r2SCAN predicts that Rh2NbGa (I4/mmm, no. 139) has a mean atomic volume of 14.7 Å3/atom.

r2SCAN predicts that Sc12Co6Te(110) surface (Im-3, no. 204) (remark: on (110), C next to Co and Sc, H to Co) has a dissociation barrier of adsorbed CH4 (r2SCAN) of 0.68 eV, a dissociative adsorption barrier of gas-phase CH4 (r2SCAN) of 0.481 eV and a r2SCAN transition-state energy for CH4 dissociation of 0.48 eV.

When MgO (Fm-3m) is measured, the formation enthalpy is -3.118 eV/atom (NaCl type, 298 K). HSE06+D3 predicts that magnesium monoxide (MgO) has a formation energy per atom of -2.96 eV per atom.

DD-RSH-CAM with spin-orbit coupling gives potassium hafnium fluoride (K2HfF6) (C2/c, no. 15) a calculated minimum direct energy gap less the fundamental gap with the dielectric-dependent range-separated hybrid DD-RSH-CAM of 0.08 eV.

RPBE predicts that thiospinel CuZr2S4(100) surface has a RPBE molecular adsorption energy of NH3 of -0.79 eV.

HSE06 predicts that cuspidine-type Nd4Ga2O9 (remark: 4f levels left out) has a calculated direct band gap of 5.18 eV and a calculated electronic band gap Eg with SOC included of 5.17 eV.

r2SCAN gives silver bismuth tungstate (AgBiW2O8) (C2/m, no. 12) a mean atomic volume of 13.4 Å3/atom.

r2SCAN gives FeBe3 (Pm-3m, no. 221) a bulk modulus B of 154 GPa.